## isolated Au adatom at the A-type step (square microfacet) of Ru(0001)
GGA-PBEsol results
energy at the lower step edge relative to the terrace: -0.874 eV

## isolated Sn adatom at a close-packed step edge of Ta(110)
r²SCAN+rVV10 results
remark: the program warned about an electronic state; the slab's magnetism may be an artefact
energy at the lower step edge relative to the terrace: -1.053 eV

## isolated Ag adatom at a close-packed step edge of Au(100)
RPBE results
energy at the lower step edge relative to the terrace: -0.111 eV

## isolated Mo adatom at the A-type step (square microfacet) of Ag(111)
GGA-PBEsol results
remark: the adatom is metastable, as it's lower once it enters or rearranges the surface
energy at the lower step edge relative to the terrace: -0.828 eV

## isolated Ti adatom at the A-type step (square microfacet) of Co(0001)
RPBE results
energy at the lower step edge relative to the terrace: -0.562 eV

## isolated Au adatom at a close-packed step edge of Ir(100)
r²SCAN+rVV10 results
energy at the lower step edge relative to the terrace: -0.174 eV

## isolated In adatom at the A-type step (square microfacet) of Al(111)
r²SCAN+rVV10 results
energy at the lower step edge relative to the terrace: -0.590 eV

## isolated Rh adatom at a close-packed step edge of Ni(100)
RPBE results
energy at the lower step edge relative to the terrace: -0.365 eV

## isolated Cu atom adsorbed at the B-type ledge of Ti(0001) (triangular microfacet geometry)
r²SCAN+rVV10 results
energy at the lower step edge relative to the terrace: -0.510 eV

## isolated Sn adatom at a close-packed step edge of W(110)
GGA-PBEsol results
energy at the lower step edge relative to the terrace: -0.675 eV